Simulation summary

PET-OMAD-S+D3(BJ) (machine-learned potential) predicts that GaAlSb2 [P-4m2] (P-4m2 order with 22% unlike pairs) has a formation energy of -0.05 eV per atom.
r²SCAN predicts that hexagonal ZrCo5 [No. 191] has a formation energy of -0.11 eV per atom.
HSE06 gives Mn3FePdNi3 [P4mm] (remark: doubtful: it includes the strain energy of another functional's geometry) a formation energy of -0.32 eV per atom.
MS1 predicts that tetragonal vanadium monoarsenide [No. 109] has a formation energy of -0.52 eV per atom.
r2SCAN+D3(BJ) predicts that triclinic W4Se6TeS [No. 1] has a formation energy of -0.49 eV per atom.
PBEsol predicts that trigonal Ba3SrZn3Br14 [No. 157] has a formation energy of -1.75 eV per atom.
optPBE-vdW predicts that orthorhombic Ti2FeIr2CuGa2 [No. 23] (remark: doubtful: it includes the strain energy of another functional's geometry) has a formation energy of -0.54 eV per atom.
WC predicts that monoclinic PtAuIn3 [No. 10] (remark: doubtful: it includes the strain energy of another functional's geometry) has a formation energy of -0.32 eV per atom.
PBEsol gives orthorhombic Al4Ir3RhCo2 [No. 38] a formation energy of -0.55 eV per atom.
RPA@r2SCAN gives K2NiF4-type Ca2GeO4 [I4/mmm] a formation energy of -2.74 eV per atom.
HSE06 predicts that monoclinic BeHgZn3Se5 [No. 5] (C2 order with 50% unlike pairs) has a formation energy of -0.74 eV per atom.
PBEsol gives orthorhombic LaEuAg2Cu2Ge4 [No. 21] a formation energy of -0.49 eV per atom.
RPA@r2SCAN gives hexagonal Pd2Ge [No. 194] a formation energy of -0.40 eV per atom.
r²SCAN predicts that rhombohedral Cu2AlGaO4 [No. 166] has a formation energy of -1.89 eV per atom.
PBEsol gives cubic TiBiO3 [No. 221] a formation energy of -2.06 eV per atom.
r2SCAN+rVV10 gives monoclinic PdTaF6 [No. 12] a formation energy of -2.71 eV per atom.
RPA@r2SCAN gives hexagonal lithium zinc arsenide [No. 186] (remark: doubtful: it includes the strain energy of another functional's geometry) a formation energy of -0.59 eV per atom.
PET-OMat-S (machine-learned potential) predicts that trigonal TaIrCuAl5 [No. 156] has a formation energy of -0.32 eV per atom.
MACE-MPA-0 (machine-learned potential) predicts that orthorhombic Ce2Ag2O2TeS [No. 74] has a formation energy of -1.89 eV per atom.
PBEsol gives cubic Cu2CoSn [No. 216] a formation energy of 0.08 eV per atom.
HSE06 gives IrAsO4 [C2/c] (remark: doubtful: it includes the strain energy of another functional's geometry) a formation energy of -0.75 eV per atom.
PBEsol predicts that monoclinic Si5C2Sn3 [No. 8] has a formation energy of 0.32 eV per atom.
vdW-DF-cx gives tetragonal Sc2Zn [No. 139] (remark: doubtful: it includes the strain energy of another functional's geometry) a formation energy of -0.23 eV per atom.
r²SCAN gives orthorhombic AuGa [No. 62] a formation energy of -0.22 eV per atom.